| Compound | Case | Method | Remark | ⁷¹Ga C_Q [MHz] |
|---|---|---|---|---|
| low-density amorphous InGaZnO4 (5.24 g/cm³) | Ga atom (bonded to 4 O at 1.82 to 1.89 Å), quenched structure 5, no defects | r²SCAN with semicore states | such values missed their lab check; a learned potential made the glass | 11.9 |